formula & system & functional & remark & height relative to the topmost heavy atom of the surface before adsorption [Å] \\
\hline
bare monoclinic HfO2(001) & F atom (bonded to Si, and to Hf of the surface; F-Si 1.71 Å, F-surface Hf 2.20 Å) of intact adsorbed SiF4, coverage 0.95 per nm² & r2SCAN+rVV10 & the surface is metastable, as it has a lower form; at best metastable, as a reacted form is lower; a bond of the surface opens & 0.4 \\
CoSi2(111) (bare, Si-Co-Si termination) & Cl atom (bonded to W; Cl-W 2.30 Å) of intact adsorbed WCl5, coverage 0.91 per nm² & r2SCAN+rVV10 & may be in another magnetic state; at best metastable, as a reacted form is lower & 2.4 \\
hydroxylated hexagonal La2O3(0001), with 10.0 OH per nm² & N atom (in C6H18N3Ta; bonded to 2 C and Ta; N-C 1.44 to 1.45 Å, N-Ta 2.04 Å) of the adsorbed product of the step O-H* + O-Ta(NMe2)4* → (O)2Ta(NMe2)3* + HNMe2 (earlier: Ta(NMe2)5 binds at O-H and loses NMe2 as HNMe2), coverage 0.83 per nm² & r2SCAN+rVV10 & one of several forms of this termination; the surface is metastable, as it has a lower form; the product may have lower forms & 2.2 \\
structurally distorted (100)-oriented cubic TaN with a bare surface & N atom (bonded to 2 C and Ta, and to Ta of the surface; N-C 1.47 Å, N-Ta 2.27 Å, N-surface Ta 2.33 Å) of intact adsorbed Ta(NMe2)5, coverage 0.65 per nm² & r2SCAN+rVV10 & the thin slab distorts; the surface is metastable, as it has a lower form; partly dissociated, with a bond stretched by over 18% & 1.8 \\